Task: estimate the PBEsol result for intermetallic Ti2TaRe (No. 225).
Answer: net magnetic moment μ 0.00 Bohr magnetons per atom

Task: estimate the r2SCAN result for thorium vanadium nitride (ThVN3) (No. 15).
Answer: net magnetic moment μ 0.00 Bohr magnetons per atom

Q: What does HSE06+D3 give for beryllium tin antimonide (BeSnSb2) (No. 122)?
A: The net magnetic moment μ is 0.00 Bohr magnetons per atom.

Task: estimate the HSE06 result for AgGaTe2 (Pna21).
Answer: net magnetic moment μ 0.00 Bohr magnetons per atom

Q: What does r2SCAN give for cobalt beryllium silicide (Co4Be3Si) (No. 229)?
A: The net magnetic moment μ is 0.00 Bohr magnetons per atom.

Q: What does HSE06 give for I4O11Rb2 (No. 1)?
A: The net magnetic moment μ is 0.00 Bohr magnetons per atom.

Task: estimate the r2SCAN+U result for niobium vanadium oxide (Nb6V3O11) (No. 166).
Answer: net magnetic moment μ 0.00 Bohr magnetons per atom

Q: What does r2SCAN give for As2BrGaRb2Zn (No. 119)?
A: The net magnetic moment μ is 0.00 Bohr magnetons per atom.

Task: estimate the r2SCAN result for Be11N2O22Si7 (No. 1).
Answer: net magnetic moment μ 0.00 Bohr magnetons per atom

Q: What does r2SCAN give for Bi2O6TeY6 (No. 139)?
A: The net magnetic moment μ is 0.00 Bohr magnetons per atom.

Q: What does r2SCAN+U give for ferric vanadate (No. 109)?
A: The net magnetic moment μ is 0.00 Bohr magnetons per atom.

Task: estimate the r2SCAN result for C2NTi6 (No. 136).
Answer: net magnetic moment μ 0.00 Bohr magnetons per atom

Q: What does r2SCAN+rVV10 give for silver indium molybdenum sulfide (AgIn2MoS2) (No. 187)?
A: The net magnetic moment μ is 0.00 Bohr magnetons per atom.

Task: estimate the r2SCAN result for vanadium molybdenum germanide (V5MoGe2) (No. 5).
Answer: net magnetic moment μ 0.00 Bohr magnetons per atom

Task: estimate the r2SCAN result for gold tin antimonide (Au2SnSb) (No. 187).
Answer: net magnetic moment μ 0.00 Bohr magnetons per atom

Task: estimate the r2SCAN result for intermetallic SmPd5Ag4 (No. 123) (remark: 4f moments left out).
Answer: net magnetic moment μ 0.00 Bohr magnetons per atom

Task: estimate the r2SCAN+rVV10 result for ordered NaCuSe0.5S0.5 (No. 187).
Answer: net magnetic moment μ 0.00 Bohr magnetons per atom

Q: What does r2SCAN+rVV10 give for scandium beryllium boride (ScBeB) (No. 194)?
A: The net magnetic moment μ is 0.00 Bohr magnetons per atom.

Q: What does HSE06 give for scandium indium selenide (ScInSe3) (No. 70)?
A: The net magnetic moment μ is 0.00 Bohr magnetons per atom.

Task: estimate the HSE06 result for α-N2SZr2.
Answer: net magnetic moment μ 0.00 Bohr magnetons per atom

Task: estimate the B3LYP result for AlC2N4Na (No. 58).
Answer: net magnetic moment μ 0.00 Bohr magnetons per atom

Task: estimate the r2SCAN result for intermetallic Pb2Bi (No. 164).
Answer: net magnetic moment μ 0.00 Bohr magnetons per atom

Task: estimate the HSEsol result for Bi8F6Si (No. 1).
Answer: net magnetic moment μ 0.00 Bohr magnetons per atom

Q: What does r2SCAN+rVV10 give for aluminium vanadate (No. 148)?
A: The net magnetic moment μ is 0.00 Bohr magnetons per atom.

Q: What does r2SCAN give for IrS2TeY (No. 62)?
A: The net magnetic moment μ is 0.00 Bohr magnetons per atom.

Q: What does r2SCAN give for AsIZn2 (No. 122)?
A: The net magnetic moment μ is 0.00 Bohr magnetons per atom.

Task: estimate the r2SCAN result for Ni5O4(O2) (R-3m).
Answer: net magnetic moment μ 0.00 Bohr magnetons per atom

Task: estimate the r2SCANh result for sodium gold gallium sulfide (NaAu3Ga4S8) (No. 55).
Answer: net magnetic moment μ 0.00 Bohr magnetons per atom

Q: What does r2SCAN+rVV10 give for SiAs2S4 (C2)?
A: The net magnetic moment μ is 0.00 Bohr magnetons per atom.

Q: What does HSE06 give for GeO2 (P321)?
A: The net magnetic moment μ is 0.00 Bohr magnetons per atom.

Q: What does r2SCAN+rVV10 give for intermetallic Sr3ThTl2Pb6 (No. 164)?
A: The net magnetic moment μ is 0.00 Bohr magnetons per atom.

Q: What does r2SCAN give for intermetallic PaOs2 (No. 36)?
A: The net magnetic moment μ is 0.00 Bohr magnetons per atom.